Q: What does DFT-r2SCAN give for Hf2Pd3Pt3 (Pmmm)?
A: The density of states at the Fermi level with spin-orbit coupling is 0.09 per eV per atom.

Q: What does DFT-r2SCAN give for ThNi2Si2 (I4/mmm, no. 139)?
A: The density of states at the Fermi level with spin-orbit coupling is 0.51 per eV per atom.

Q: What does DFT-r2SCAN give for SrPt6Ga4 (P-6m2, no. 187)?
A: The density of states at the Fermi level with spin-orbit coupling is 0.35 per eV per atom.

Task: estimate the DFT-r2SCAN result for Ti2Au6Al (P42/mnm, no. 136).
Answer: density of states at the Fermi level with spin-orbit coupling 0.51 per eV per atom

Task: estimate the DFT-r2SCAN result for Sr2MgIr3Ga4 (P-4m2, no. 115).
Answer: density of states at the Fermi level with spin-orbit coupling 0.52 per eV per atom

Task: estimate the DFT-r2SCAN result for Ca2Pd4AlSn3 (P-4m2, no. 115).
Answer: density of states at the Fermi level with spin-orbit coupling 0.51 per eV per atom

Task: estimate the DFT-r2SCAN result for Ir2FeAl (P4/mmm, no. 123).
Answer: density of states at the Fermi level with spin-orbit coupling 0.28 per eV per atom and cohesive energy Ec including the spin-orbit interaction 5.83 eV atom⁻¹

Q: What does r2SCAN+rVV10 give for U3TiSb5 (P63/mcm, no. 193)?
A: The density of states at the Fermi level with spin-orbit coupling is 0.68 per eV per atom.

Q: What does DFT-r2SCAN give for Au4InSb (Cm)?
A: The density of states at the Fermi level with spin-orbit coupling is 0.27 per eV per atom.

Task: estimate the DFT-r2SCAN result for V6CoIr (Pm-3, no. 200).
Answer: density of states at the Fermi level with spin-orbit coupling 0.57 per eV per atom and cohesive energy Ec including the spin-orbit interaction 5.20 eV atom⁻¹

Q: What does DFT-r2SCAN give for Sr2NiBiN (P4/mmm)?
A: The density of states at the Fermi level with spin-orbit coupling is 0.35 per eV per atom.

Task: estimate the DFT-r2SCAN result for Sr2CaSn8 (C2/m, no. 12).
Answer: density of states at the Fermi level with spin-orbit coupling 0.32 per eV per atom